With r2SCAN, we obtain for Ba4Mg(CN2)4F2 in No. 14 an electron polaron mass of 6.9 mₑ. With r2SCAN+U, we obtain for K2Fe(SeO4)2·2H2O in No. 2 an E_hull of 20 meV atom⁻¹.